Calculated properties

FeCoSi [P3m1] | r2SCAN+rVV10 | magnetic moment per atom: 1.00 μB/atom
Pb2Se2O7 [P2_1/m] | r2SCANh | magnetic moment per atom: 0.00 μB/atom
RuMnO4 [I4_1md] | r2SCAN+U | ΔEf: -1.56 eV/atom
MnW8Nb [R3m] | DFT (r2SCAN) | G: 121 GPa | elastic modulus (E): 317 GPa